formula & system & method & remark & result \\
\hline
interstitial O near the interface of amorphous Al2O3 on amorphous InGaZn4O7 & 7.0 Å into the amorphous InGaZn4O7 from interface 2, bonded to 1 In + 3 Zn at charge +2, bonded to 1 Ga + 2 In + 1 Zn at charge -2 & HSE06 & one site in one model; the defect moves or rebonds away from this site & total spin magnetization in charge state +2 0.00 μB; nearest-neighbor distance of the O atom, to Zn, charge state +2 1.952 Å; atomic charge of O in the intrinsic atomic orbital basis, charge state +2 -1.24 e \\
Cl-decorated O vacancy near the interface of amorphous HfO2 on amorphous In2O3 & 5.4 angstroms inside the HfO2 (amorphous) from interface 1 & HSE06 & one site in one model & total spin magnetization in charge state +1 0.00 μB; nearest-neighbor distance of the Cl atom, to Hf, charge state +1 2.516 Å; atomic charge of Cl in the intrinsic atomic orbital basis, charge state +1 -0.22 e \\
near-interface interstitial H atom in the pseudomorphic Al0.25Ga0.75N-on-GaN(0001) stack & 2.5 Å into the Al0.25Ga0.75N from interface 1, the Ga face, (0001), of GaN against Al0.25Ga0.75N, bonded to 1 N at charge +1, bonded to 3 Ga at charge -1 & HSE06 & one site in one model & total spin magnetization in charge state 0 1 μB; atomic charge of H in the intrinsic atomic orbital basis, charge state 0 0.04 e; Hirshfeld spin on the main spin-bearing atom, H, q = 0 0.35 μB \\
V_O near the SiO2/4H-SiC(1-100) interface & z = 2.6 Å into a-SiO2 (z = 0 at interface 2), bonding neighbors: 2 Si & HSE06 & one site in one model & total spin magnetization in charge state 0 0.00 μB; shortest Si-Si distance across the vacancy in charge state 0 2.48 Å \\
Re on Mo's site in free-standing monolayer MoS2 (2H) under 2% biaxial tension & - & HSE06 & such sites, shapes and spins missed their lab check & spin magnetic moment per supercell, charge state +1 0.0 μB; nearest-neighbor Re–S distance in charge state +1 2.38 Å; net Bader charge of Re in the +1 charge state 1.06 e; spin magnetic moment per supercell, charge state 0 1 μB; nearest-neighbor Re–S distance in charge state 0 2.38 Å; net Bader charge of Re in the 0 charge state 1.08 e \\
oxygen vacancy near the a-Al2O3/a-SiO2 interface & z = 4.5 Å into a-SiO2 (z = 0 at interface 2), bonding neighbors: 2 Si & HSE06 & one site in one model & total spin magnetization in charge state +1 1 μB; shortest Si-Si distance across the vacancy in charge state +1 4.53 Å; Hirshfeld spin on the main spin-bearing atom, Si, q = +1 0.68 μB \\
interstitial hydrogen near the interface between SiO2 and Si(110) & bonded to 2 Si (charge +1) or 1 Si (charge -1), 1.5 Å into Si from interface 1 & HSE06 & one site in one model & total spin magnetization in charge state 0 1 μB; nearest-neighbor distance of the H atom, to Si, charge state 0 1.519 Å; atomic charge of H in the intrinsic atomic orbital basis, charge state 0 -0.16 e; Hirshfeld spin on the main spin-bearing atom, Si, q = 0 0.41 μB \\
N on Te's site beside a vacancy of Te across the layer in free-standing monolayer 2H-MoTe2 & - & HSE06 & such sites, shapes and spins missed their lab check & spin magnetic moment per supercell, charge state -1 2 μB; nearest-neighbor N–Mo distance in charge state -1 1.94 Å; net Bader charge of N in the -1 charge state -1.34 e; nearest-neighbor N–Mo distance in charge state -2 1.92 Å; net Bader charge of N in the -2 charge state -1.32 e \\